DFT results

## 4H-silicon carbide, Mg-Si pair (MgSi–SiC), 4H polytype, charge +3, spin 1/2, on the quasi-cubic site of C and the quasi-cubic site of Si, about Cs symmetry, nucleus: C with 4 Si at 1.83 to 1.89 Å, 1.83 Å from the atom with the most spin, mean of 2 alike
hybrid DFT (HSE06) results
isotropic ¹³C hyperfine coupling a: 13.9 MHz
axial ¹³C hyperfine coupling b (A∥ = a + 2b): 4.77 MHz
net spin on the atom (in its Voronoi cell): 0.046 electrons
net s spin on the atom (in its PAW sphere): 0.003 electrons
net p spin on the atom (in its PAW sphere): 0.021 electrons

## C (Fd-3m), Au on C's site, charge +1, spin 1, about C3v symmetry, nucleus: C with 4 C at 1.52 to 1.55 Å, 3.89 Å from the atom with the most spin, mean of 3 alike
DD-PBE0 on HSE06 geometries results
isotropic ¹³C hyperfine coupling a: 9.71 MHz
axial ¹³C hyperfine coupling b (A∥ = a + 2b): 1.48 MHz
net spin on the atom (in its Voronoi cell): 0.022 electrons